Computed values

We ran GGA-PBE on Ba4Cu2O3S3 [P1] and found that its lattice constant a is 4.011 Å, its lattice constant b is 8.066 Å and its lattice constant c is 8.951 Å. When I replacing Te (ITe) in Hf1 Se2 Te2 Zr1 [P2/m, no. 10] (sublattice concentration 1/8) is calculated with r²SCAN+D3(BJ), the lattice constant a is 6.619 Å, the lattice constant b is 3.871 Å, the lattice constant c is 6.674 Å, the mean distance from the doped site to its 3 nearest neighbours is 3.007 Å and the change in volume per atom is 0.258 %. We ran GGA-PBEsol on ordered InSb<sub>0.75</sub>As<sub>0.25</sub> [P-43m, no. 215] and found that its lattice constant a is 6.410 Å. We ran GGA-PBEsol on Al1 Ti1 [Pmmm, no. 47] and found that its lattice constant a is 3.034 Å, its lattice constant b is 3.783 Å, its lattice constant c is 8.531 Å, its density is 3.807 g/cm³, its mean distance to the nearest neighbour is 2.808 Å and its shortest distance between two atoms is 2.806 Å. In experiments on Al1 Ti1 (P4/mmm), the density is 3.8 g/cm³ (stoichiometric binary). We ran GGA-PBEsol on Bi replacing Cd (BiCd) (site 2 of 2) in Cd2 Hg2 Te5 Zn1 [Cm, no. 8] (sublattice concentration 1/6) and found that its lattice constant a is 7.985 Å, its lattice constant b is 4.574 Å, its lattice constant c is 18.80 Å, its mean distance from the doped site to its 4 nearest neighbours is 3.027 Å and its change in volume per atom is 2.520 %. We ran GGA-PBEsol on Ga substituting for Al in Li2InAlSe4 [I-4] (1 in 4) and found that its lattice constant a is 5.922 Å, its lattice constant c is 11.19 Å, its mean distance from the doped site to its 4 nearest neighbours is 2.423 Å and its change in volume per atom is 0.148 %. When Nb substituting for Zr in monoclinic ZrO2 [P21/c] (1 in 8) is calculated with GGA-PBE, the lattice constant a is 5.174 Å, the lattice constant b is 5.221 Å, the lattice constant c is 5.376 Å, the mean distance from the doped site to its 7 nearest neighbours is 2.138 Å and the change in volume per atom is -0.852 %. We ran r²SCAN on Cd replacing Ga (CdGa) in CuAu-type In<sub>0.5</sub>Ga<sub>0.5</sub>As (sublattice concentration 1/8) and found that its lattice constant a is 4.173 Å, its lattice constant c is 5.932 Å, its mean distance from the doped site to its 4 nearest neighbours is 2.628 Å and its change in volume per atom is 1.195 %. We ran GGA-PBEsol on Sb substituting for Te in Cd2SeTe [R3m] (1 in 7) and found that its lattice constant a is 4.409 Å, its lattice constant c is 21.92 Å, its mean distance from the doped site to its 4 nearest neighbours is 2.716 Å and its change in volume per atom is -0.356 %. When Cu replacing Fe (CuFe) (site 3 of 4) in Co4 Fe7 Ni3 [P4/mmm, no. 123] (Cu doping level: 7.14%) is calculated with GGA-PBEsol, the lattice constant a is 2.847 Å, the lattice constant c is 18.97 Å, the mean distance from the doped site to its 14 nearest neighbours is 2.589 Å and the change in volume per atom is -0.084 %. When Y2ClF [R3m] is calculated with GGA-PBE, the lattice constant a is 3.732 Å, the lattice constant c is 24.18 Å, the density is 3.968 g/cm³, the mean distance to the nearest neighbour is 2.577 Å and the shortest distance between two atoms is 2.339 Å. We ran GGA-PBEsol on γ-Ge<sub>3</sub>N<sub>4</sub> [Fd-3m, no. 227] and found that its lattice constant a is 8.248 Å. In the lab, it shows a = 8.213 Å (γ, spinel).